DFT results

Calculations on AuAg2CuIn in R3m (at p = 2 GPa) with GGA-PBEsol yield a calculated energy gap of 0.00 eV.

Calculations on WO3 in P4/nmm (+1.5% [001] uniaxial strain) with HSE06@PBE yield a calculated energy gap of 2.21 eV. In the lab, unstrained WO3 (P21/c) shows a band gap of 2.7 eV (indirect).

Calculations on ordered Hf0.5Ti0.5O in R-3m with GGA-PBEsol yield a calculated energy gap of 0.00 eV.

With GGA-PBEsol, we obtain for high-temperature clinoenstatite (MgSiO3) in C2/c a calculated energy gap of 4.46 eV. In the lab, MgSiO3 (enstatite, Pbca) shows a band gap of 8.8 eV (300 K, normal-incidence specular reflectance).